| crystal | case | theory | remark | vacancy-mediated migration barrier of an adjacent W atom into the empty site [eV] |
|---|---|---|---|---|
| W monovacancy in a-W64B20N16 | sample mean, one value per site | RPBE on r2SCAN geometries | not checked against measurements; a learned potential made the glass; sites were chosen for an easy hop of the host's atom | 0.76 |